compound & space group & system & expt. & functional & remark & result \\
\hline
zinc-blende CdS & - & -0.5% biaxial strain in the (001) plane & unstrained CdS (P63mc): static permittivity = 9.5 (298 K) & PBE & doubtful & static dielectric constant κ 10.2 \\
NiPtAl₆ & P6̄m2 & - & - & PET-OMat-S (machine-learned potential) & without LO-TO splitting & ω_max(Γ) 384 cm⁻¹ \\
PbSiSe₃ & R3m & -1.6% biaxial strain in the (0001) plane & - & LDA & - & calculated E_gap 0.00 eV \\
ScGaAl₂N₄ & Cm & +0.8% biaxial strain in the (010) plane & - & PBE & - & lowest q = 0 optical phonon frequency ν_opt (minus sign if imaginary) 171.7 cm⁻¹; orientationally averaged electronic relative permittivity ε_r,∞ 5.596; isotropically averaged refractive index n(λ → ∞) 2.365 \\